DFT results

crystal, system, functional, remark, "polar displacement in the middle of the film as a fraction of the bulk value, along the bulk displacement direction [%]", in-plane polar displacement of cations relative to anions at the film centre (magnitude) [Å], out-of-plane cation displacement relative to the anions at the slab centre (towards the positive face) [Å]
"freestanding (011)-oriented HfO₂ thin film 8 cation layers thick, cut from the ferroelectric orthorhombic Pca2_1 phase", "polar axis c, in-plane lattice relaxed, with areas as cut, with 1 × (OH⁻ added on the positive face and H⁺ added on the negative face) per 37 Å² cell", r2SCAN+rVV10, not checked against measurements, 112, 0.230, 0.227
"freestanding (011)-oriented Hf₀.₅Zr₀.₅O₂ thin film 8 cation layers thick, cut from the ferroelectric orthorhombic Pca2_1 phase", "polar axis c, Hf and Zr in alternate planes, 1×2 cell, with 1 × (O²⁻ added on the positive face and O²⁻ taken off on the negative face) per 75 Å² cell", r2SCAN+rVV10, not checked against measurements, 112, 0.233, 0.223
"freestanding (001)-oriented ZrO₂ thin film 3 cation layers thick, cut from the ferroelectric orthorhombic Pca2_1 phase", "polar axis c, with 1 × (F⁻ added on the positive face and O replaced by F on the negative face) per 27 Å² cell", r2SCAN+rVV10, not checked against measurements, 115, 0.039, 0.332